DFT results

At the r2SCAN+rVV10 level, SiPh(OMe)3 adsorbed on α-cristobalite SiO2(101) with 4.9 single silanols per nm² (coverage 0.61 per nm², intact) shows a minimum H-bond length, surface O-H···O (H···acceptor distance) of 1.73 Å, a maximum adsorption-induced C–O bond length change of 0.018 Å and a maximum adsorption-induced Si–O bond length change of 0.010 Å.
At the r2SCAN+rVV10 level, benzaldehyde adsorbed on hydroxylated α-Al2O3(0001), with 15.3 bridging OH per nm² (coverage 0.73 per nm², intact) shows a minimum H-bond length, surface O-H···O (H···acceptor distance) of 1.93 Å and a maximum adsorption-induced C–O bond length change of 0.011 Å.